{"compound": "amorphous InGaZnO4 (cooled at 270 K/ps)", "system": "O atom (bonded to 1 Ga and 3 Zn at 1.92 to 2.06 Å), defect-free, quenched sample 1", "method": "HSE06 on r2SCAN geometries", "remark": "such values missed their lab check; a learned potential made the glass", "¹⁷O quadrupole coupling C_Q (eQV_zz/h) [MHz]": -3.31}